* B6Na2O11Zn (C2/c, No. 15): r2SCAN EFG Vzz (Na) 0.92 ×10²¹ V/m², Na-site field-gradient asymmetry parameter 0.64, magnitude of the Na quadrupole coupling constant 2.30 MHz, highest pure quadrupole resonance frequency of sodium 1.23 MHz, EFG Vzz (Zn) 17.7 ×10²¹ V/m², Zn-site field-gradient asymmetry parameter 0.20
* Ac2O2Se (P-3m1, No. 164): r2SCAN EFG Vzz (Se) 4.28 ×10²¹ V/m², Se-site field-gradient asymmetry parameter 0.00
* AgRuY2 (P4/mmm, No. 123): r2SCAN EFG Vzz (Y) -0.36 ×10²¹ V/m², Y-site field-gradient asymmetry parameter 0.00, EFG Vzz (Ru) 4.36 ×10²¹ V/m², Ru-site field-gradient asymmetry parameter 0.00, magnitude of the Ru quadrupole coupling constant 48.5 MHz, highest pure quadrupole resonance frequency of ruthenium 14.5 MHz
* GaIn3La12 (P4/mmm, No. 123): r2SCAN EFG Vzz (Ga) -1.03 ×10²¹ V/m², Ga-site field-gradient asymmetry parameter 0.00, magnitude of the Ga quadrupole coupling constant 4.25 MHz, highest pure quadrupole resonance frequency of gallium 2.12 MHz
* Y3RuPd2 (P4/mmm): r2SCAN EFG Vzz (Ru) 4.30 ×10²¹ V/m², Ru-site field-gradient asymmetry parameter 0.00, magnitude of the Ru quadrupole coupling constant 47.8 MHz, highest pure quadrupole resonance frequency of ruthenium 14.3 MHz, EFG Vzz (Pd) -1.73 ×10²¹ V/m², Pd-site field-gradient asymmetry parameter 0.00
* Ca5In2Ge (I4/mcm): r2SCAN EFG Vzz (In) -5.47 ×10²¹ V/m², In-site field-gradient asymmetry parameter 0.57, magnitude of the In quadrupole coupling constant 102 MHz, highest pure quadrupole resonance frequency of indium 16.6 MHz
* C28H20CoN8O12 (C2): r2SCAN+rVV10 EFG Vzz (Co) 7.23 ×10²¹ V/m², Co-site field-gradient asymmetry parameter 0.46, magnitude of the Co quadrupole coupling constant 73.4 MHz, highest pure quadrupole resonance frequency of cobalt 15.4 MHz
* AlPd6Zr (P4/mmm, No. 123): r2SCAN EFG Vzz (Zr) -0.03 ×10²¹ V/m², EFG Vzz (Al) -0.14 ×10²¹ V/m², Al-site field-gradient asymmetry parameter 0.00, magnitude of the Al quadrupole coupling constant 0.488 MHz, highest pure quadrupole resonance frequency of aluminum 0.146 MHz
* Mg5InSn6 (Immm): r2SCAN EFG Vzz (In) -2.04 ×10²¹ V/m², In-site field-gradient asymmetry parameter 0.97, magnitude of the In quadrupole coupling constant 38.0 MHz, highest pure quadrupole resonance frequency of indium 5.83 MHz
* Br8LaMnTl2 (P-1, No. 2): r2SCAN+U+rVV10 EFG Vzz (Mn) -1.93 ×10²¹ V/m², Mn-site field-gradient asymmetry parameter 0.16, magnitude of the Mn quadrupole coupling constant 15.4 MHz, highest pure quadrupole resonance frequency of manganese 4.60 MHz
* CaGaZn (P63/mmc, No. 194): r2SCAN EFG Vzz (Zn) 10.3 ×10²¹ V/m², Zn-site field-gradient asymmetry parameter 0.00, magnitude of the Zn quadrupole coupling constant 30.3 MHz, highest pure quadrupole resonance frequency of zinc 9.08 MHz, EFG Vzz (Ga) 10.5 ×10²¹ V/m², Ga-site field-gradient asymmetry parameter 0.00
* Ba2CsNpO5 (Immm, No. 71): r2SCAN+U EFG Vzz (Cs) 16.9 ×10²¹ V/m², Cs-site field-gradient asymmetry parameter 0.32, magnitude of the Cs quadrupole coupling constant 1.40 MHz, highest pure quadrupole resonance frequency of cesium 0.297 MHz, EFG Vzz (Ba) 9.30 ×10²¹ V/m², Ba-site field-gradient asymmetry parameter 0.56